Computed values

WBO3 (C2/c, no. 15) by r2SCAN+U → modulus of rigidity 128 GPa, E 327 GPa
GaBCH3F3 (P-3m1, no. 164), (11-22) face by r2SCAN+D4 (remark: perhaps lowered by a distortion) → surface energy per unit area 0.05 J/m^2